When aqueous [InCl2(H2O)4]⁺ (octahedral, singlet) is calculated with ωB97M-V/SMD//B3LYP-D4 with 12 explicit outer waters, the total intrinsic atomic orbital charge on the outer waters is 0.58 e.

We ran HSE06 ΔSCF on r²SCAN geometries on a nearest-neighbor F<sub>O</sub>–N<sub>O</sub> pair in bixbyite In<sub>2</sub>O<sub>3</sub> (charge 0, atom: In with 4 O at 2.11 to 2.26 Å, 1 N at 2.12 Å and 1 F at 2.53 Å, 2.1 Å from the defect) (remark: such values missed their lab check, which had only other elements) and found that its core-level In 3d binding-energy shift (relative to the same site in the perfect crystal) is -0.15 eV and its core-level In 3d binding-energy shift (relative to the mean over In's sites in the perfect crystal) is -0.14 eV.

When an ordered monolayer of the alcohol C18H38O (R-OH → RO* + ½ H2, R = octadecyl) on bare (110)-oriented molybdenum surface (3.58 molecules per nm², 1 per cell) is calculated with BEEF-vdW on rev-vdW-DF2 geometries (remark: this kind of calculation missed its lab check; such changes were mostly too negative), the change in work function on coating is -1.71 eV.

When In_Ir in the outermost atomic layer of Ir(111) is calculated with RPBE on rescaled rev-vdW-DF2 geometries (remark: the same calculation in rev-vdW-DF2 missed its lab check on pure metals), the substitution energy (In taken from gaseous InH3 minus 3/2 H2, Ir returned to solid Ir) is -2.87 eV and the segregation energy (from the like site 4.4 Å deep, negative if this site is favored) is -2.04 eV.

We ran ωB97M-V//ωB97X-D3(BJ) on the gas-phase dissociative electron attachment e⁻ + HfF2(NMe2)2 → HfF2(NMe2) + NMe2⁻ (remark: not checked against measurements) and found that its thermochemical threshold energy at 0 K is 3.58 eV.

We ran r²SCAN+rVV10 on an atomic Cl adsorbate on a free-standing single layer of MoS<sub>2</sub> (coverage 0.72 per nm²) and found that its net Bader charge on the adsorbate is -0.31 e, its vacuum level shift on adsorption is 0.43 eV and its magnitude of the adsorbate's Hirshfeld spin moment is 0.49 μB.

When an O atom (bonded to 2 Zr at 2.05 to 2.10 Å and 1 Hf at 2.10 Å; 2.9 Å from the defect's centre; 3.6 Å into the orthorhombic Hf0.5Zr0.5O2 from the electrode's outer plane that the polarization points away from) at an O vacancy (1.3 Å outside the electrode's outer plane that the polarization points away from) in a stack of orthorhombic Hf<sub>0.5</sub>Zr<sub>0.5</sub>O<sub>2</sub> sandwiched between two TiN(111) electrodes with 5.6 extra O/nm² is calculated with LAK ΔSCF on r²SCAN geometries (remark: atoms' shifts narrowly missed their lab check; one small model of the interface; the oxide has a head-to-head domain wall), the core-level O 1s binding-energy shift (relative to the same atom without the defect) is -0.14 eV.

When the reaction O-H* + acetone → O-(acetone·H)* on amorphous SiO<sub>2</sub> with 4.1 OH/nm² (1.45 nm² cell, gas at 10 Pa) is calculated with transition-state theory on HSE06-D3(BJ)//r²SCAN+rVV10 (remark: r2SCAN+rVV10 missed its lab check on sticking probabilities; one patch of a glass that a learned potential made; the product can fall back, so it assumes a further step that takes 1 s; the slab has a lower form), the log10 of the net rate per site in s⁻¹, ignoring competing reactions (150 °C) is -9.6, the log10 of the net rate per site in s⁻¹, ignoring competing reactions (250 °C) is -10.3, the log10 of the net rate per site in s⁻¹, ignoring competing reactions (350 °C) is -11.0 and the log10 of the net rate per site in s⁻¹, ignoring competing reactions (450 °C) is -11.4.

We ran HSE06 ΔSCF on a Ge atom (bonded to 3 O at 1.72 to 1.95 Å and 1 Ge at 2.44 Å; 0.0 Å from the defect's centre; 0.2 Å into the amorphous GeO2 from the interface) at a Ge dangling bond (backed by two O and one Ge) (charge +1; 0.2 Å into the amorphous GeO2 from the interface) in a stack of GeO<sub>2</sub>/Ge(001) (model 2) (remark: atoms' shifts narrowly missed their lab check; one small model of the interface) and found that its core-level Ge 2p binding-energy shift (relative to the same atom without the defect) is 1.08 eV.

When CO* on Si-terminated TiSi<sub>2</sub>(021) (C49 phase, cell with a < c < b) is calculated with r²SCAN+rVV10//rev-vdW-DF2 (remark: the same calculation in rev-vdW-DF2 missed its lab check on binding energies), the harmonic free energy of adsorption at 10 Pa (200 °C) is 0.01 eV, the harmonic free energy of adsorption at 10 Pa (300 °C) is 0.24 eV and the harmonic free energy of adsorption at 10 Pa (400 °C) is 0.47 eV.

When the gas-phase dissociative ionization e⁻ + TeCl(NEtMe) → TeCl⁺ + NEtMe + 2 e⁻ is calculated with CCSD(T)//ωB97X-D3(BJ) (remark: not checked against measurements), the thermochemical threshold energy at 0 K is 10.87 eV.

We ran RPBE//rev-vdW-DF2 on the reaction CHCHC* → CHCC* + H* on Sc/Si-terminated ScSi(010) (axes c < a < b) and found that its activation barrier from the adsorbed reactant is 1.73 eV.

We ran r²SCAN+rVV10 on one Mn atom on defect-free freestanding single-layer 1H-MoTe<sub>2</sub> (remark: not checked against measurements; a trap on the path costs more to leave) and found that its barrier to pass through the sheet from where it lands is 1.03 eV.

When cadmium-doped Hf<sub>0.5</sub>Zr<sub>0.5</sub>O<sub>2</sub> in the polar Pca2_1 phase, Cd on 3.12% of cation sites with compensating V_O on 1.56% of O sites (stress-free, one quasi-random Zr16Hf15CdO63 cell) is calculated with PBEsol (remark: not checked against measurements), the Hill bulk modulus is 209 GPa and the Hill shear modulus is 101 GPa.

When Ce-substituted Pca2₁ Hf<sub>0.5</sub>Zr<sub>0.5</sub>O<sub>2</sub>, 6.25% of cation sites (stress-free, one quasi-random Hf15Zr15Ce2O64 cell) is calculated with r2SCAN (remark: not checked against measurements), the calculated band gap (counting any defect levels) is 2.3 eV.

When Ta<sub>Ca</sub> in fluorite CaF<sub>2</sub> is calculated with HSE06 (remark: this charge state isn't settled), the distance from the Ta atom to its nearest neighbour, F (charge +3) is 1.99 Å, the displacement of the Ta atom from the lattice site (charge +3) is 0.03 Å, the distance from the Ta atom to its nearest neighbour, F (charge +2) is 2.07 Å, the displacement of the Ta atom from the lattice site (charge +2) is 0.01 Å, the distance from the Ta atom to its nearest neighbour, F (charge +1) is 2.20 Å and the displacement of the Ta atom from the lattice site (charge +1) is 0.00 Å.